DFT results

crystal, space group, case, method, remark, result
Mo8NbTa, Cmmm, +1% biaxial strain in the (001) plane, LDA, doubtful, electronic DOS in a window of about ±0.2 eV centered on the Fermi energy 0.514 states/eV per atom
ZrHfS3Te, Cm, +0.75% biaxial strain in the (100) plane, LDA, -, electronic DOS in a window of about ±0.2 eV centered on the Fermi energy 0.097 states/eV per atom
Ir4Cu3Si2, P-3m1, -, GGA-PBEsol, -, electronic DOS in a window of about ±0.2 eV centered on the Fermi energy 0.508 states/eV per atom; modulus of rigidity (Hill average) 100.0 GPa; modulus of elasticity (Hill average) 266.7 GPa; C11 419.1 GPa; C12 221.9 GPa; C13 182.2 GPa
Sc5SbP4, Immm, -, LDA, -, electronic DOS in a window of about ±0.2 eV centered on the Fermi energy 0.173 states/eV per atom